Simulation summary

Bi3Sb (Pm, #6), +2.25% axial strain in the [001] direction by PBEsol -> strain energy Es 2.620 meV/atom, axial stress under uniaxial loading (tensile positive) 1.107 GPa
GeSb2S4 (I-4m2, #119) by LDA -> enthalpy of formation -0.2 eV per atom
YAgOSe (I4_1md, #109) by PBEsol -> calculated E_gap 0.8 eV
Li3TaNb2O9 (Cmmm) by PBEsol (remark: doubtful) -> hole conductivity effective mass (directional harmonic mean) 1.612 mₑ
W2MoS3Se3, nanosheet, in-plane uniaxial ε = +2.4%, ⊥ shortest lattice translation by r2SCAN (remark: doubtful) -> EA 4.0 eV
double perovskite Ba2ScNbO6 (Fm-3m) by PBEsol -> lowest ω_opt(Γ) (< 0 if imaginary) 85.49 cm⁻¹, mean clamped-ion dielectric constant 5.253, directionally averaged long-wavelength refractive index 2.292, signed birefringence (nε − nω) 0.000
AgCu2Al (Imm2, #44) by EAM (force field) -> B0 116 GPa
vanadium dioxide(R), -1.5% axial strain in the [001] direction by PET-OMat-S (machine-learned potential) (remark: doubtful: it relaxed to a cell whose proportions differ from the given one's by over 8%) -> strain energy Es 1.878 meV/atom, axial stress under uniaxial loading (tensile positive) -3.659 GPa
WMoO4 (P-6m2, #187), uniaxially strained by +1% along [1-100], zero transverse strain by PBE+D3(BJ) -> lowest ω_opt(Γ) (< 0 if imaginary) 23.44 cm⁻¹
half-Heusler HfPtGe by PW91 -> hole conductivity effective mass (directional harmonic mean) 0.302 mₑ, Hill-averaged shear modulus GH 59.84 GPa, VRH Young's modulus 158.5 GPa, c11 206.3 GPa, c12 122.7 GPa
CrI2 (P21), -1% uniaxial strain along [100] by PBE+D3(BJ) -> length of lattice vector a 3.830 angstrom, cell length b 13.34 angstrom, c 4.126 angstrom, ρ 5.412 g/cm³, ⟨dNN⟩ 2.721 angstrom, minimum first-shell coordination distance d_min of Cr 2.720 angstrom [experimental value: unstrained CrI2 (phase not stated): density 5.196 g/cm³]
Hg2SSe (P3m1, #156), under biaxial strain of -2.25% in the (0001) plane, other dimensions fixed by PET-OMat-S (machine-learned potential) -> lowest ω_opt(Γ) (< 0 if imaginary) 22.07 cm⁻¹